CaGa2Bi2 (space group R-3m, no. 166) / r²SCAN+rVV10 / interband threshold energy Eib: 0.31 eV / solar absorptance of an opaque sample: 54 % / light transmittance τv of a 10 nm layer: 20 % / hyperbolic bandwidth: 0.00 eV / interband ε2 averaged over 800–2500 nm: 6.9
BiGaO4 (space group Cmmm, no. 65) / DFT (r2SCAN) / interband threshold energy Eib: 0.81 eV / solar absorptance of an opaque sample: 80 % / light transmittance τv of a 10 nm layer: 75 % / hyperbolic bandwidth: 0.00 eV / interband ε2 averaged over 800–2500 nm: 1.2
Sc4Se5S (space group C2/m, no. 12) / DFT (r2SCAN) / interband threshold energy Eib: 1.94 eV / solar absorptance of an opaque sample: 68 % / light transmittance τv of a 10 nm layer: 42 % / hyperbolic bandwidth: 0.00 eV / interband ε2 averaged over 800–2500 nm: 0.08
InTe-I / r²SCAN+rVV10 / interband threshold energy Eib: 1.10 eV / solar absorptance of an opaque sample: 58 % / light transmittance τv of a 10 nm layer: 26 % / hyperbolic bandwidth: 0.00 eV / interband ε2 averaged over 800–2500 nm: 1.2
IrTeSe2 (space group P1, no. 1) / DFT (r2SCAN) / interband threshold energy Eib: 0.82 eV / solar absorptance of an opaque sample: 57 % / light transmittance τv of a 10 nm layer: 26 % / hyperbolic bandwidth: 0.00 eV / interband ε2 averaged over 800–2500 nm: 4.8
Fr3Sb (space group P6_3/mmc, no. 194) / r²SCAN+rVV10 / interband threshold energy Eib: 0.37 eV / solar absorptance of an opaque sample: 72 % / light transmittance τv of a 10 nm layer: 49 % / hyperbolic bandwidth: 0.00 eV / interband ε2 averaged over 800–2500 nm: 3.9
Li4Sr3Sb4 (space group Immm, no. 71) / r²SCAN+rVV10 / interband threshold energy Eib: 0.91 eV / solar absorptance of an opaque sample: 69 % / light transmittance τv of a 10 nm layer: 54 % / hyperbolic bandwidth: 0.07 eV / interband ε2 averaged over 800–2500 nm: 1.3
Sr2GaGeAs (space group P21/m) / r²SCAN+rVV10 / interband threshold energy Eib: 0.78 eV / solar absorptance of an opaque sample: 60 % / light transmittance τv of a 10 nm layer: 37 % / hyperbolic bandwidth: 0.00 eV / interband ε2 averaged over 800–2500 nm: 7.9
cubic perovskite CsYbF3 (space group Pm-3m) / DFT (r2SCAN) / interband threshold energy Eib: 1.89 eV / solar absorptance of an opaque sample: 92 % / light transmittance τv of a 10 nm layer: 84 % / interband ε2 averaged over 800–2500 nm: 0.15
LaPtTe (space group C2/m, no. 12) / r²SCAN+rVV10 / interband threshold energy Eib: 0.68 eV / solar absorptance of an opaque sample: 58 % / light transmittance τv of a 10 nm layer: 29 % / hyperbolic bandwidth: 0.00 eV / interband ε2 averaged over 800–2500 nm: 4.3
Sc3In3TiS8 (space group R-3m, no. 166) / DFT (r2SCAN) / interband threshold energy Eib: 0.76 eV / solar absorptance of an opaque sample: 67 % / light transmittance τv of a 10 nm layer: 55 % / hyperbolic bandwidth: 0.00 eV / interband ε2 averaged over 800–2500 nm: 2.9
NaYNiH6 (space group F-43m, no. 216) / DFT (r2SCAN) / interband threshold energy Eib: 0.38 eV / solar absorptance of an opaque sample: 68 % / light transmittance τv of a 10 nm layer: 65 % / interband ε2 averaged over 800–2500 nm: 7.8
AgSbSe2 (space group R-3m, no. 166) / DFT (r2SCAN) / interband threshold energy Eib: 0.77 eV / solar absorptance of an opaque sample: 43 % / light transmittance τv of a 10 nm layer: 10 % / hyperbolic bandwidth: 0.00 eV / interband ε2 averaged over 800–2500 nm: 5.8
CuMn2GeS4 (space group I-42m, no. 121) / DFT (r2SCAN) / interband threshold energy Eib: 0.46 eV / solar absorptance of an opaque sample: 70 % / light transmittance τv of a 10 nm layer: 63 % / hyperbolic bandwidth: 0.00 eV / interband ε2 averaged over 800–2500 nm: 5.1
BaPdZrS3 (space group P2_1/m, no. 11) / DFT (r2SCAN) / interband threshold energy Eib: 0.97 eV / solar absorptance of an opaque sample: 71 % / light transmittance τv of a 10 nm layer: 52 % / hyperbolic bandwidth: 0.00 eV / interband ε2 averaged over 800–2500 nm: 0.98
GeTe (space group P3m1, no. 156) / r²SCAN+rVV10 / interband threshold energy Eib: 1.42 eV / solar absorptance of an opaque sample: 63 % / light transmittance τv of a 10 nm layer: 42 % / hyperbolic bandwidth: 0.00 eV / interband ε2 averaged over 800–2500 nm: 0.37